First-principles data

CaMgTi4O8 (Amm2) by TPSS (remark: doubtful: it includes the strain energy of another functional's geometry) => energy of mixing ΔE_mix (reference states: CaTi2O4 and MgTi2O4, both in space group Cmcm) 11.29 meV atom⁻¹